## HfTa (Fd-3m), on the lattice of HfW
hybrid DFT (HSE06) results
remark: without LO-TO splitting
highest optical phonon frequency at Γ: 160 1/cm